boron nitride in F-43m, C_B-H_i complex, charge -1, spin 1/2, about Cs symmetry, nucleus: B with 4 N at 1.54 to 1.57 Å, 2.43 Å from the atom with the most spin, mean of 2 alike; r2SCAN on HSE06 geometries (remark: this charge is never the stable one; in a test radical the isotropic part was over 25% off the all-electron value); ¹¹B Fermi contact term A_iso 18.5 MHz; dipolar hyperfine coupling T of ¹¹B (A∥ = a_iso + 2T) 2.04 MHz